DFT results

Q: What does RPBE give for a regular Si-Si bond near the interface of SiO2 on Si(001) (model 3) (1.6 Å into the Si from interface 1, total charge 0, reaction: Si-Si + H2S → Si-SH + H-Si) (remark: one path at one site in one model; an end point may not be fully relaxed; not checked against measurements)?
A: The IS energy referenced to the separated reactants, neutral site and gas-phase H2S is 1.64 eV.